Ag₃Mg₂BiO₆ (C2/m) was studied in HSE06 hybrid DFT (remark: without LO-TO splitting), where its highest optical phonon frequency at Γ equals 633 cm-1.